Calculations on rhombohedral Eu4Ir7Rh3B4 in #166 with PBE+U yield a net magnetic moment of 1.50 μB/atom.